vdW-DF2 run on monoclinic Ga₃AlSeTe₃S₂ [Cm, monoclinic] (remark: doubtful: it includes the strain energy of another functional's geometry) finished: enthalpy of mixing ΔH_mix from the Cm end members Ga₃AlSeTe₅ and Ga₃AlSeS₅ = 54.81 meV atom⁻¹